Calculated properties

1. Si0.5Ge0.5(001)-2×1 with H surface coverage, in-plane lattice constant fixed to that of Si (ε = −2.0%), reaction Si2H6(g) + H* → SiH3* + SiH4(g) (exchange with a surface group; the molecule's Si atom gives one of its own H atoms to the leaving group, and takes the surface's) at a surface Si atom, lateral cell area of 2.36 nm²: r²SCAN+rVV10 (remark: one random arrangement of the alloy) ZPE correction to the activation barrier, relative to the adsorbed state -0.05 eV, ΔZPE of the transition state relative to the separated reactants -0.01 eV, ZPE(adsorbed state before reaction) − ZPE(separated reactants) 0.04 eV, zero-point energy correction to the reaction energy from the separated reactants to the separated products -0.01 eV
2. organosilicate glass (SiCOH) with CH2 as a quarter of its bridges (modelled as Si32C16O48H32), one N2 molecule, at one cell's bottleneck, in a ring of 12 Si, 3 C and 9 O atoms, centred 1.72 Å from the nearest atom of the undisturbed glass, closest contact N to H 2.23 Å: PBE0-D3(BJ) on r²SCAN+rVV10 geometries (remark: not checked against measurements; the glass is a bond-switching model) permeation energy barrier ΔE_perm (top of the easiest pathway through the glass, with the free gas as zero) 0.24 eV, Ea for diffusion (highest transition state on the easiest route through the glass vs. the most stable site) 0.51 eV
3. amorphous In2O3, In atom (bonded to 5 O at 2.03 to 2.29 Å), defect-free, quenched sample 2: HSE06 on r²SCAN geometries (remark: such values missed their lab check, which had only other elements; a learned potential made the glass) C_Q(¹¹⁵In) 282 MHz
4. Nb-doped InGaZnO4 (R3m, 25% of Zn sites substituted, 3.1×10²¹ cm⁻³), crystalline, Ga and Zn in distinct layers, ordered neutral dopants, lattice constants fixed at pristine r2SCAN values, SOC neglected: DFT (r2SCAN) (remark: not checked against measurements) electron Fermi energy (EF − Ec) with the donors replaced by host atoms and their electrons compensated by jellium 1.997 eV
5. CuAu-I AlAs2Ga, Cr_Al, atomically ordered alloy: r²SCAN with HSE06 band edges (remark: a charge may not be stable; this method missed its lab check) lower end of the stable charge-state range -2 e
6. gaseous Ti(SH)2, name: bis(sulfanyl)titanium: ωB97M-V//ωB97X-D3(BJ) (remark: a ground state's spin is unsure) energy of the optimised anion relative to the vertically formed anion -0.17 eV
7. an interstitial N2 molecule in amorphous InGaZnO4, at a site beside a void where it rests at charge 0 as an N2 molecule, with N bonded to no metal, and N bonded to no metal, Fermi level at the conduction band minimum, against N2 gas: HSE06 (relaxed in HSE06) (remark: a learned potential made the glass; not checked against measurements; without dispersion; one site in one model) formation energy of the defect in the 0 charge state 0.69 eV
8. amorphous Ta2O5 with 4.7 OH per nm², reaction C2H3O2* + H2 → AcOH + H* at a full inhibitor layer of acetic acid (bound by AcOH + OH* → C2H3O2* + H2O; 3.9 per nm²), 1.27 nm² cell, gas at 10 Pa: transition-state theory on ωB97M-V//r²SCAN+rVV10 (remark: r2SCAN+rVV10 missed its lab check on layers' densities and losses; one patch of a glass that a learned potential made; the loss may only thin the layer; the reference surface relaxed to a lower form; the slab has a lower form) base-10 logarithm of the per-site net rate in s⁻¹ at 150 °C, assuming no competing reactions -15.7, base-10 logarithm of the per-site net rate in s⁻¹ at 250 °C, assuming no competing reactions -11.4, base-10 logarithm of the per-site net rate in s⁻¹ at 350 °C, assuming no competing reactions -8.5, base-10 logarithm of the per-site net rate in s⁻¹ at 450 °C, assuming no competing reactions -6.4
9. LiPt7 [Fm-3m], r2SCAN-optimized geometry: r²SCAN + Boltzmann transport with a constant mean free path (remark: not checked against measurements) [ρ(B) − ρ(0)]/ρ(0) (orbital, B ⊥ J, mean of three axes, Bλ = 100 T nm) 4.4 %, [ρ(B) − ρ(0)]/ρ(0) (orbital, B ⊥ J, mean of three axes, Bλ = 1000 T nm) 66 %, orbital Δρ/ρ (B ∥ I, three-axis average, Bℓ = 100 T nm) 3.1 %, orbital Δρ/ρ (B ∥ I, three-axis average, Bℓ = 1000 T nm) 43 %
10. dissociative (e,2e) reaction of gas-phase AlCl3(OH2) leading to neutral AlCl2(OH2) and the Cl⁺ ion: ωB97M-V//ωB97X-D3(BJ) (remark: not checked against measurements) thermochemical threshold at 0 K 18.32 eV
11. wurtzite GaN containing 8.33 at.% indium relative to total cations, zero external stress, random alloy modelled by one Ga44In4N48 SQS: r²SCAN+rVV10 Q_Bader(Ga), mean 1.67 e, Q_Bader(In), mean 1.58 e, Q_Bader(N), mean -1.66 e
12. SiO2-covered Si(001) (model #3), Si atom (bonded to 1 O at 1.66 Å and 3 Si at 2.37 to 2.61 Å; 1.4 Å from the defect's centre; 0.9 Å into the Si from the interface) at an O vacancy (charge 0; 0.4 Å into the Si from the interface) in a stack: PBEsol ΔSCF on HSE06 geometries (remark: atoms' shifts narrowly missed their lab check; one small model of the interface; the frozen core made Si's shifts 12% too large in test molecules) Si 2p core-level shift relative to the same atom in the defect-free structure -0.55 eV, initial-state Si 2p binding energy shift relative to the same atom in the defect-free structure -0.06 eV, final-state (screening) contribution to the Si 2p binding energy shift relative to the same atom in the defect-free structure -0.49 eV
13. clean Cu(100) surface, C atom (bonded to H, N and C, and to Cu of the surface; one of 2 alike) of intact adsorbed pyridine, coverage 0.99 × 10¹⁴ cm⁻²: r²SCAN ΔSCF on r²SCAN+rVV10 geometries (remark: its lab check passed, but had no case like this) C 1s core-electron binding energy (CEBE) from EF on a scale anchored to one measured line 284.90 eV
14. Σ41 (540)[001] symmetric tilt grain boundary in CsCl-type RhAl: RPBE (remark: not checked against measurements; a lower structure may exist) W_sep 2.36 J m-2
15. formation of the SnO(OH)⁻ product ion from gas-phase SnO(OH)2⁻ by OH loss: ωB97M-V//ωB97X-D3(BJ) (remark: not checked against measurements) energy change on dissociation at 0 K 2.32 eV
16. amorphous oxide with a metal composition of In:Ga:Zn = 3:1:1, Zn atom (bonded to 4 O; 3.53 Å from the defect) at interstitial H (charge -1; as H on metal; nearest metals In at 1.8 Å, Ga at 1.9 Å, In at 2.8 Å, In at 3.0 Å and In at 3.2 Å): HSE06 on r²SCAN geometries (remark: such values missed their lab check; a learned potential made the glass; usually not the lowest form at this charge) C_Q (e²qQ/h) of ⁶⁷Zn 36.7 MHz